First-principles data

With r2SCAN, we obtain for CsKNa<sub>2</sub>Mg<sub>4</sub>P<sub>4</sub> (space group I4mm, tetragonal) a volume of 25.6 Å³/atom.
With PBEsol, we obtain for Ba<sub>3</sub>Bi<sub>2</sub>P<sub>4</sub> (space group C2/c, monoclinic) a formation energy of -0.62 eV/atom.
Calculations on TiW2S2Se4 (space group P3m1) with LDA yield a volume of 19.4 Å³/atom.
With HSE06, we obtain for Hf<sub>2</sub>AuAs<sub>4</sub> (space group P-4m2, tetragonal) (on the lattice of Hf2CuAs4) a theoretical band gap of 0.00 eV.